Calculated properties

Compound & Case & Functional & Remark & Result \\
\hline
(2×1)-reconstructed Si0.5Ge0.5(100) surface with each dimer atom terminated by one chlorine atom & etch step (*Ge)(*Si)GeCl2 + HCl(g) → (*Ge)GeCl3 + *SiH (HCl breaking the Ge-Si back bond; once the site has reacted with 1 Cl2), at the Ge that starts bonded to Cl at 2.18, Cl at 2.27, Si at 2.44 and Ge at 2.52 Å, whose 2.44 Å bond breaks, 1.22 nm² cell & r2SCAN+rVV10 & includes the strain of a crowded layer; one random arrangement of the alloy & zero-point correction to the adsorption energy before reaction 0.03 eV; zero-point correction to the reaction energy (from the separated reactants to the product) 0.07 eV \\
amorphous phase of In-Ga-Zn-O with 1:4:1 cation stoichiometry & O atom (of a hydroxyl; neighbours Ga at 1.86 Å (which has 4 O), Zn at 2.02 Å (5 O); H at 0.969 Å; 0.97 Å from the defect) at interstitial H (charge +1; as a hydroxyl; nearest metals Ga at 2.3 Å, Zn at 2.5 Å, Ga at 2.5 Å, Ga at 2.5 Å and Zn at 2.8 Å) & LAK with a full core hole on r2SCAN geometries & such values missed their lab check; a learned potential made the glass & shift of the onset of the O K-edge absorption (relative to the same atom without the defect) 1.69 eV; shift of the centroid of the O K-edge absorption (relative to the same atom without the defect) 0.48 eV \\
interstitial hydrogen in amorphous indium tungsten zinc oxide (In:W:Zn = 3:1:2) & mean over sites & HSE06 (relaxed in HSE06) & a learned potential made the glass; not checked against measurements; the RPA puts such levels lower in energy; single trapped electrons weren't searched, and may be lower in hybrids & transition level below conduction band (+1/-1) -0.01 eV; transition level below conduction band (+1/-1, after any downhill hop at each charge) 0.00 eV; transition level below conduction band (+1/-1, counting only the hydride at -1) -0.32 eV \\
gas-phase dissociation LaCl3(OMe2) → LaCl3 + Me2O & - & CCSD(T)//ωB97X-D3(BJ) & not checked against measurements & bond dissociation energy at 0 K 1.25 eV \\